compound	symmetry	theory	interband ε2 averaged over 800–2500 nm
AuAsSe	P1	r²SCAN	10
scandium rhodium silicide ScRhSi2	Pnma	r²SCAN	19
Ho-Ni-Al compound HoNiAl	P-62m	r²SCAN	31
Pd-Cu-Ga compound Pd6Cu2Ga	Fmmm	r²SCAN	32
Mg-Mo-Ir compound MgMo4Ir5	P4/mmm	r²SCAN	42
B2 TmIn	-	r²SCAN	28
Mg3TiPd12	P4/mmm	r²SCAN	41
YMgGaGe2	P3m1	r²SCAN	17
La-Sc-Ag-Al compound LaScAgAl	F-43m	r²SCAN	36
Mn2CrO6	P-31m	r2SCAN+U	4.6
Fe-Pd-In compound FePd6In	P4/mmm	r²SCAN	46
Pt5CdSb	P4/mmm	r²SCAN	47
BaNiIn6	P4/mmm	r²SCAN	32
Nb-Al compound Nb5Al3	I4/mcm	r²SCAN	43
Nb3Cr2Ru	P4/mmm	r²SCAN	34
Y4Bi2AsP	P2/m	r2SCAN+rVV10	10
palladium gallium phosphide Pd8Ga2P	C2/m	r²SCAN	40
Y5Si2Bi2	Cmce	r2SCAN+rVV10	18
Ba-Ca-Au-Sn compound Ba2CaAu4Sn3	P-4m2	r²SCAN	27
calcium cobalt gallium boride CaCo2Ga2B	P4/mmm	r²SCAN	27
Pd-Au-Bi compound Pd8AuBi2	Imm2	r²SCAN	50
Th4P3N2	C2/m	r²SCAN	5.6
Mg4TaPd15	P4/mmm	r²SCAN	47
CaCo2Si2N	I4/mmm	r²SCAN	12
Ru-Au-Al compound Ru4AuAl5	P4/mmm	r²SCAN	17
Hf2Ru5B4	Pbam	r²SCAN	19
zirconium nickel aluminum antimonide Zr2Ni4AlSb	P-3m1	r²SCAN	22
hafnium aluminum carbide HfAl4C4	P-3m1	r²SCAN	3.5
Sc2Pt3Al	R-3m	r²SCAN	32
NiAl6Si2	P-62m	r²SCAN	50
scandium platinum tin silicide Sc2Pt4SnSi	Amm2	r²SCAN	20
Hf-Au-Zn compound HfAu6Zn	C2/m	r²SCAN	42